When PbMg6O8 [Fm-3m] is calculated with HSE06, the calculated band gap is 3.9 eV.